1. Ir2Co3PtFe2 (space group Pmmm): DFT (LDA) magnetic moment 0.91 μB/atom
2. C10H8Cl2CuI2N2 (space group P-1), +1.5% uniaxial strain along [100], other dimensions held: r²SCAN-L magnetic moment 0.04 μB/atom
3. La3FeO6 (space group Cmc21): PBEsol+SOC magnetic moment 0.50 μB/atom
4. NpSi2 (space group C2/c), under biaxial strain of +4.5% in the (001) plane: DFT-PBEsol magnetic moment 0.00 μB/atom
5. Cu2CrSe4 (space group Ama2): mBEEF magnetic moment 0.14 μB/atom
6. D03-ordered AlFe3, under biaxial strain of +1% in the (111) plane: WC magnetic moment 1.50 μB/atom; vs experiment: unstrained AlFe3 (Fm-3m): saturation moment per atom 1.3 μB
7. NiTe2O6F2 (space group P-3), same cell size and shape as PtTe2O6F2: r²SCAN+rVV10 magnetic moment 0.18 μB/atom
8. FeCo3Al2 (space group P4/mmm), +0.5% uniaxial strain along [001]: PBEsol+SOC magnetic moment 0.85 μB/atom